Within r2SCAN+rVV10, In2SnSe4 in C2/m is found to have an interband ε2 (0.5 eV) of 0.03, an interband ε2 (0.75 eV) of 0.67, an interband ε2 (1 eV) of 6.4, an interband ε2 (1.25 eV) of 8.4, an interband ε2 (1.5 eV) of 6.6 and an interband ε2 (2 eV) of 5.8.
tetragonal GaPtMg2Ba in I4mm was studied in r2SCAN, where its interband ε2 (0.5 eV) equals 68, its interband ε2 (0.75 eV) equals 46, its interband ε2 (1 eV) equals 28, its interband ε2 (1.25 eV) equals 25, its interband ε2 (1.5 eV) equals 22 and its interband ε2 (2 eV) equals 11.
Within r2SCAN, tetragonal Cu2Mg4La in P42/mnm is found to have an interband ε2 (0.5 eV) of 97, an interband ε2 (0.75 eV) of 72, an interband ε2 (1 eV) of 46, an interband ε2 (1.25 eV) of 33, an interband ε2 (1.5 eV) of 29 and an interband ε2 (2 eV) of 22.
orthorhombic Pt2PdRhBa8 in Cmmm was studied in r2SCAN, where its interband ε2 (0.5 eV) equals 22, its interband ε2 (0.75 eV) equals 23, its interband ε2 (1 eV) equals 20, its interband ε2 (1.25 eV) equals 19, its interband ε2 (1.5 eV) equals 18 and its interband ε2 (2 eV) equals 8.2.